{"compound": "hydrolysis of the Si–O bond in the SiGe cluster model SiH₂(GeH₃)-OH by H2O in aqueous solution", "system": "associative pathway in pure water, 3 extra explicit H2O", "method": "ωB97M-V/C-PCM//B3LYP-D4", "remark": "this method missed its lab check", "Gibbs energy barrier at 25 °C (largest rise from the reactants or any minimum reached first) [kJ/mol]": 97.3, "log10 of the Eyring rate per bond in s⁻¹ (25 °C, in pure water)": -4.3}